Relaxed structures from a DFT study of the reaction SiH4* → SiH3* + H* on Si-terminated TaSi2(10-12) precovered with 7.9 Br per nm²

They can include metastable forms and reference structures, such as a clean host or a free molecule. Learned potentials proposed many of the starting structures, and made any amorphous part.

A slab (Br12Si60Ta27), relaxed in rev-vdW-DF2 with the first 45 atoms held:
99
Lattice="14.3049 0 0 -4.6427 10.6756 0 0 0 25" pbc="T T F"
Si 10.787 1.638 6
Si 6.519 2.264 6.038
Si -0.298 5.197 6
Si 9.74 5.822 6.038
Si 2.923 8.755 6
Si -1.344 9.381 6.038
Si 13.721 0.529 6.488
Si 2.636 4.087 6.488
Si 5.857 7.646 6.488
Ta 8.317 0.564 6.88
Si 4.068 1.101 6.86
Ta 11.538 4.123 6.88
Si 7.289 4.66 6.86
Ta 0.454 7.681 6.88
Si 10.509 8.218 6.86
Ta 0.257 3.004 7.31
Ta 3.478 6.563 7.31
Ta 6.698 10.121 7.31
Ta 1.67 0.107 7.74
Ta 4.891 3.665 7.74
Ta 8.112 7.224 7.74
Si 9.069 3.049 7.759
Si -2.015 6.607 7.759
Si 1.205 10.166 7.759
Si 12.182 1.921 8.132
Si 1.098 5.48 8.132
Si 4.319 9.038 8.132
Si 6.761 2.045 8.581
Si 2.493 2.671 8.62
Si 9.981 5.604 8.581
Si 5.714 6.229 8.62
Si -1.103 9.162 8.581
Si 8.935 9.788 8.62
Si 9.695 0.936 9.069
Si -1.389 4.494 9.069
Si 1.831 8.053 9.069
Si 0.042 1.508 9.442
Si 3.263 5.067 9.442
Si 6.483 8.625 9.442
Ta 4.291 0.971 9.461
Ta 7.512 4.53 9.461
Ta 10.733 8.088 9.461
Ta 10.536 3.411 9.891
Ta -0.548 6.97 9.891
Ta 2.672 10.528 9.891
Ta 11.93 0.523 10.28
Si 5.048 3.43 10.317
Ta 0.854 4.072 10.289
Si 8.255 7.005 10.285
Ta 4.089 7.632 10.348
Si -2.782 10.568 10.329
Si 8.186 2.295 10.719
Si 11.347 5.888 10.678
Si 0.283 9.443 10.695
Si 2.677 2.424 11.136
Si 9.139 9.587 11.116
Si 4.927 10.213 11.146
Si 12.829 3.105 11.153
Si 1.72 6.673 11.229
Si 5.865 5.991 11.293
Si 8.875 4.919 11.731
Si -2.228 8.5 11.738
Si 5.715 1.312 11.752
Ta 6.801 8.544 11.934
Ta 0.287 1.417 12.009
Ta 3.46 4.875 12.013
Si -0.882 5.473 12.068
Si 10.441 1.888 12.184
Si 2.404 9.042 12.164
Ta 9.73 7.381 12.336
Ta 6.517 3.746 12.424
Ta 3.308 0.214 12.476
Ta 11.131 4.404 12.782
Ta 0.011 7.967 12.803
Si 12.301 0.321 12.859
Ta 8.034 0.802 12.93
Si 4.489 8.165 12.978
Si 4.151 2.641 13.203
Si 1.14 5.336 13.162
Si 7.42 6.341 13.239
Si -3.85 9.821 13.204
Si 8.812 3.189 13.483
Si 1.704 3.019 13.643
Si 12.883 2.679 13.71
Si -2.357 6.74 13.669
Si 0.951 10.282 13.742
Si 5.605 10.168 13.85
Br 4.085 6.249 14.321
Br 5.628 3.27 14.994
Br -2.345 10.306 14.981
Br 0.864 6.8 15.078
Br 10.026 4.072 15.241
Br 8.2 1.088 15.511
Br 7.509 6.382 15.512
Br 12.963 2.063 15.912
Br 2 3.216 15.919
Br -2.527 6.976 15.95
Br 6.165 9.63 15.978
Br 0.803 10.135 16.033
